Simulation summary

Interstitial Al in rutile TiO$_2$ (space group #136) was studied in DFT (r2SCAN), where its volume that one added Al atom takes up equals 12.9 Å³ and its change of the cell's net moment with one Al atom added equals 2.93 μB. Interstitial Al in ordered ZnTe$_{0.8}$Se$_{0.2}$ (space group #156) was studied in r2SCAN+rVV10 (remark: with one Zn atom pushed out of its site), where its volume that one added Al atom takes up equals 30.3 Å³.